First-principles data

GGA-PBEsol gives ordered LaBeGe0.5Si0.5 in P6_3mc a bulk modulus of 80 GPa.

r2SCAN+rVV10 predicts that In2GeSe4 in C2/m has a bulk modulus of 52 GPa.

r²SCAN gives Dy2MgS4 in C2/m a bulk modulus of 74 GPa.

r²SCAN gives Fe3Sn6Ge in C2/m a bulk modulus of 53 GPa.

r2SCAN+rVV10 gives Cd4AsPBr2 in I-42m a bulk modulus of 40 GPa.

r²SCAN predicts that Ba2MgO3 in C2/c has a bulk modulus of 78 GPa.

r2SCAN+U predicts that Ni3Fe2GeO8 in R-3m has a bulk modulus of 200 GPa.

r²SCAN gives Ba2NdTi3H3O6 in P63/mmc a bulk modulus of 133 GPa.